DFT results

evGW@r²SCAN run on trigonal S (sulfur) (P3₂21) finished: calculated electronic band gap = 4.65 eV; vs measured: S (Fddd): band gap = 2.6 eV (300 K)